Calculated properties

amorphous In-Zn oxide (In:Zn = 1:1), O atom (bonded to 3 In and 1 Zn at 2.01 to 2.26 Å), defect-free, quenched sample 2 by LAK on r2SCAN geometries (remark: such values missed their lab check; a learned potential made the glass) -> ¹⁷O QCC (C_Q) 2.44 MHz
Ga<sub>2</sub>O<sub>3</sub> in the amorphous state, O atom (bonded to 3 Ga; to 4 Ga without the defect; 3.78 Å from the defect) at an O vacancy holding two H (charge 0; as two H on metals; the missing O was bonded to 3 Ga; nearest metals Ga at 1.8 Å, Ga at 1.8 Å, Ga at 2.5 Å, Ga at 3.1 Å and Ga at 3.5 Å) by HSE06 on r2SCAN geometries (remark: such values missed their lab check; a learned potential made the glass; the sign means little, as η is near 1) -> ¹⁷O QCC (C_Q) -3.03 MHz